Computed values

formula  case  method  remark  shortest bond length Ir-Ir [Å]  longest bond length Ir-Ir [Å]  bond length Ir-C (to the adsorbate) [Å]
bare Ir(111)  surface Ir atom (bonded to 9 Ir, and to C of the adsorbate; 0.1 Å above the adsorbate-free surface's top heavy atom) beside reacted Ru(EtCp)2 (split into C14H17Ru (on Ir) and H (on Ir)), coverage 0.98 per nm²  r2SCAN+rVV10  other products may be lower  2.67  2.80  2.06